Simulation summary

DFT-HSE06 gives MgAl2O(BO3)2 (P-31c) a calculated electronic band gap of 6.76 eV.
DFT-HSE06 gives CsLa$_{2}$CuSe$_{6}$ (C2/c) a calculated electronic band gap of 1.47 eV.
DFT-HSE06 predicts that Y$_{2}$Mg$_{7}$S$_{10}$ (C2/m) has a calculated electronic band gap of 3.21 eV.
DFT-HSE06 predicts that LiAl$_{2}$SbO$_{6}$ (R3) has a calculated electronic band gap of 5.06 eV.
DD-r2SCANH with spin-orbit coupling predicts that cesium tetraiodoaluminate (I-4) has a calculated electronic band gap of 5.71 eV.
r2SCANh predicts that NaSr$_{2}$LaTi$_{4}$O$_{12}$ (P-42m) has a calculated electronic band gap of 3.15 eV.
DFT-HSE06 gives PbBi$_{2}$TeS$_{3}$ (R-3m) a calculated electronic band gap of 0.00 eV.
DFT-HSE06 predicts that Tl$_{2}$BiF$_{5}$ (P2$_{1}$/m) has a calculated electronic band gap of 4.48 eV.